Simulation summary

* gas-phase ion-pair formation e⁻ + CH3C≡CH → CH3CC⁺ (rearranged) + H⁻ + e⁻, parent molecule: propyne: PBE0-D3(BJ)//ωB97X-D3(BJ) (remark: not checked against measurements) 0 K thermochemical limit for the reaction 13.67 eV